When a sheet of InGa5Te4S2 (Cm, no. 8) (1 layer) is calculated with LDA (remark: doubtful), the electron affinity is 4.1 eV. We ran PET-OMAD-S (machine-learned potential) on In5N4P (R3m, no. 160) and found that its elastic constant C44 is 36.31 GPa, its Poisson's ratio (Hill average) is 0.337, its Vickers hardness (empirical estimate) is 6.029 GPa, its longitudinal speed of sound in a polycrystal is 5.048 km/s, its transverse speed of sound in a polycrystal is 2.501 km/s and its elastic Debye temperature is 323.8 K. When Sr5O4 (I4/m) is calculated with r2SCAN+D3(BJ)-ATM, the volume is 20 Å³/atom. We ran PET-MAD-S 1.6 (machine-learned potential) on a neutral Ag vacancy (site 3 of 7) in Ag14SnGe (Amm2) (32-atom cell, from the pure elements) and found that its formation energy is 0.8 eV. When ZrTiPdIn(110) surface (P4mm, no. 99) (6.4 Å film) is calculated with HSE06 (remark: doubtful: it includes the strain energy of another functional's geometry), the surface energy is 1.4 J/m2. When Ba4Au3 (P-1, no. 2) is calculated with optPBE-vdW, the density of states within about 0.2 eV of the Fermi level is 0.667 states/eV per atom. We ran PBEsol+U on the (110) surface of NiTaO4 (I41md) (11.6 Å film) (remark: doubtful: it includes the strain energy of another functional's geometry) and found that its surface energy is 1.1 J/m2. When SrZn3(11-20) surface (R-3m, no. 166) (6.5 Å film) is calculated with HSE06, the calculated band gap is 0.0 eV.